Simulation summary

r2SCAN meta-GGA run on orthorhombic MnNiZn (space group No. 63) finished: average volume per atom = 12.5 A^3/atom
r2SCAN meta-GGA run on cubic Sc2CdZn (space group No. 225) finished: average volume per atom = 20.2 A^3/atom
r2SCAN meta-GGA run on trigonal SrMgZnSb2 (space group No. 156) finished: average volume per atom = 28.7 A^3/atom
r2SCAN meta-GGA run on cubic Y3SnN4 (space group No. 221) finished: average volume per atom = 14.5 A^3/atom
r2SCAN+rVV10 run on rhombohedral Ba2SnSbO6 (space group No. 160) finished: average volume per atom = 14.6 A^3/atom
HSE06 hybrid DFT run on tetragonal Ba4HfTi3O12 (space group No. 107) finished: average volume per atom = 13.2 A^3/atom
r2SCAN meta-GGA run on orthorhombic NiO2 (nickel dioxide) (space group No. 62) finished: average volume per atom = 9.0 A^3/atom
r2SCAN+rVV10 run on orthorhombic Li6MoNiAs4 (space group No. 23) finished: average volume per atom = 16.9 A^3/atom
r2SCAN meta-GGA run on orthorhombic Co7Ni8Ga (space group No. 25) finished: average volume per atom = 10.8 A^3/atom
r2SCAN meta-GGA run on trigonal ZnGeTeO6 (space group No. 150) finished: average volume per atom = 10.3 A^3/atom
r2SCAN meta-GGA run on orthorhombic TlOCN (space group No. 46) finished: average volume per atom = 17.7 A^3/atom
HSE06 hybrid DFT run on NdDyBiO4I (space group P4mm) finished: average volume per atom = 19.0 A^3/atom